DFT results

When cubic PtCaP (#198) is calculated with r2SCAN meta-GGA, the mean atoms-in-molecules (AIM) charge on Ca is 1.43 e, the mean atoms-in-molecules (AIM) charge on Pt is -0.93 e and the mean atoms-in-molecules (AIM) charge on P is -0.50 e.

We ran r²SCAN+U on NaNp2Cl8 (C2/m) and found that its mean atoms-in-molecules (AIM) charge on Na is 0.90 e, its mean atoms-in-molecules (AIM) charge on Np is 2.27 e and its mean atoms-in-molecules (AIM) charge on Cl is -0.68 e.

When Ag2CuPSe4 (I-4) is calculated with r2SCAN meta-GGA, the mean atoms-in-molecules (AIM) charge on Ag is 0.36 e, the mean atoms-in-molecules (AIM) charge on Cu is 0.44 e, the mean atoms-in-molecules (AIM) charge on P is 0.50 e and the mean atoms-in-molecules (AIM) charge on Se is -0.41 e.

When orthorhombic Au₂Ba₆As (#58) is calculated with r2SCAN meta-GGA, the mean atoms-in-molecules (AIM) charge on Ba is 0.93 e, the mean atoms-in-molecules (AIM) charge on Au is -1.82 e and the mean atoms-in-molecules (AIM) charge on As is -1.97 e.

We ran r²SCAN+U on trigonal NbTi₂Ba₃O₉ (#164) and found that its mean atoms-in-molecules (AIM) charge on Ba is 1.57 e, its mean atoms-in-molecules (AIM) charge on Ti is 2.26 e, its mean atoms-in-molecules (AIM) charge on Nb is 2.71 e and its mean atoms-in-molecules (AIM) charge on O is -1.33 e.

When Sr3ZnGa3 (C2/m) is calculated with r2SCAN meta-GGA, the mean atoms-in-molecules (AIM) charge on Sr is 1.29 e, the mean atoms-in-molecules (AIM) charge on Zn is -0.50 e and the mean atoms-in-molecules (AIM) charge on Ga is -1.12 e.

We ran r2SCAN meta-GGA on rhombohedral Zr₅Sc₃N₈ (#166) and found that its mean atoms-in-molecules (AIM) charge on Sc is 1.79 e, its mean atoms-in-molecules (AIM) charge on Zr is 2.05 e and its mean atoms-in-molecules (AIM) charge on N is -1.95 e.

We ran r2SCAN meta-GGA on tetragonal MgSc₂YO (#123) and found that its mean atoms-in-molecules (AIM) charge on Y is 0.91 e, its mean atoms-in-molecules (AIM) charge on Sc is 0.38 e, its mean atoms-in-molecules (AIM) charge on Mg is -0.05 e and its mean atoms-in-molecules (AIM) charge on O is -1.62 e.

When monoclinic YbNa₃F₇ (#8) is calculated with r2SCAN meta-GGA, the mean atoms-in-molecules (AIM) charge on Na is 0.91 e, the mean atoms-in-molecules (AIM) charge on Yb is 2.50 e and the mean atoms-in-molecules (AIM) charge on F is -0.75 e.

When Y2Rh4Sn3 (Cmce) is calculated with r2SCAN meta-GGA, the mean atoms-in-molecules (AIM) charge on Y is 1.72 e, the mean atoms-in-molecules (AIM) charge on Rh is -1.04 e and the mean atoms-in-molecules (AIM) charge on Sn is 0.23 e.

We ran r²SCAN+U on orthorhombic InFe₁₁O₁₆ (#63) and found that its mean atoms-in-molecules (AIM) charge on Fe is 1.73 e, its mean atoms-in-molecules (AIM) charge on In is 1.90 e and its mean atoms-in-molecules (AIM) charge on O is -1.31 e.

We ran r2SCAN meta-GGA on CaRhZn2Ga (Imm2) and found that its mean atoms-in-molecules (AIM) charge on Ca is 1.39 e, its mean atoms-in-molecules (AIM) charge on Rh is -0.86 e, its mean atoms-in-molecules (AIM) charge on Zn is -0.12 e and its mean atoms-in-molecules (AIM) charge on Ga is -0.29 e.

When monoclinic Sn₇Cu₂Ba₆ (#12) is calculated with r2SCAN meta-GGA, the mean atoms-in-molecules (AIM) charge on Ba is 1.18 e, the mean atoms-in-molecules (AIM) charge on Cu is -0.34 e and the mean atoms-in-molecules (AIM) charge on Sn is -0.92 e.

We ran r2SCAN meta-GGA on KNaBe2F6 (C2/c) and found that its mean atoms-in-molecules (AIM) charge on K is 0.91 e, its mean atoms-in-molecules (AIM) charge on Na is 0.91 e, its mean atoms-in-molecules (AIM) charge on Be is 1.78 e and its mean atoms-in-molecules (AIM) charge on F is -0.90 e.

When orthorhombic Cu₂Pd₅Ti (#55) is calculated with r2SCAN meta-GGA, the mean atoms-in-molecules (AIM) charge on Ti is 1.58 e, the mean atoms-in-molecules (AIM) charge on Pd is -0.38 e and the mean atoms-in-molecules (AIM) charge on Cu is 0.15 e.

When orthorhombic RhCaTlF₆ (#74) is calculated with r2SCAN meta-GGA, the mean atoms-in-molecules (AIM) charge on Tl is 0.90 e, the mean atoms-in-molecules (AIM) charge on Ca is 1.68 e, the mean atoms-in-molecules (AIM) charge on Rh is 1.69 e and the mean atoms-in-molecules (AIM) charge on F is -0.71 e.